Computed values

r²SCAN gives Ba2YF7 (barium yttrium fluoride) (P21/c) an isochoric specific heat at 298 K of 0.452 J/(g K).
r2SCAN and r2SCAN+rVV10 predicts that niobium oxydibromide (C2) (remark: signs depend on the cell's orientation) has a Pockels coefficient (r22) of -40.0 pm/V, a Pockels coefficient (r12) of -3.94 pm/V, a Pockels coefficient (r32) of -2.73 pm/V, a Pockels coefficient (r43) of -2.32 pm/V, a Pockels coefficient (r52) of -0.59 pm/V and a Pockels coefficient (r41) of 0.46 pm/V.
r²SCAN gives Ba3Sc2H2O5 (I4/mmm) a rms displacement at 298 K (H, c) of 0.170 Å and a rms displacement at 298 K (H, perpendicular to c) of 0.183 Å.
r²SCAN gives SrBiO(BO3) (P21/c) a highest polar longitudinal frequency of 1337 cm-1.
r2SCAN+rVV10 predicts that Ca3Se2S (Immm) has an energy of formation of -2.38 eV/atom.
r²SCAN gives Zn3CrN4 (zinc chromium nitride) (Pmn21) a hole Frohlich coupling of 0.827, a hole polaron binding of 58 meV, a hole polaron mass of 1.2 m_e and a mean longitudinal polar phonon of 69 meV.
r²SCAN predicts that BaCuO2(O2) (P-1) has a mean phonon frequency (Ba) of 97 cm-1, a mean phonon frequency (Cu) of 266 cm-1 and a mean phonon frequency (O) of 406 cm-1.
r2SCAN+SOC predicts that p-type transport in In(NH3)(NH2)F2 (P21/c) has a Seebeck coefficient at 900 K (doping 1e+18 per cm³) of 753 μV/K, a Seebeck coefficient at 900 K (doping 1e+19 per cm³) of 555 μV/K, a Seebeck coefficient at 900 K (doping 1e+20 per cm³) of 356 μV/K and a Seebeck coefficient at 900 K (doping 1e+21 per cm³) of 156 μV/K.